Calculated properties

| compound | symmetry | theory | remark | enthalpy of mixing ΔH_mix from the Cmcm end members CaMgS2 and CaMgSe2 [meV/atom] |
|---|---|---|---|---|
| ordered CaMgSe0.5S1.5 | Amm2, No. 38 | SevenNet-0+D3(BJ) (machine-learned potential) | doubtful: the cell and its end members may not have kept one structure | 4.763 |